| Formula | Symmetry | Theory | Calculated direct gap Eg,dir [eV] |
|---|---|---|---|
| Cd₃Al₂P₄ | C2/c, No. 15 | HSE06 hybrid DFT | 1.829 |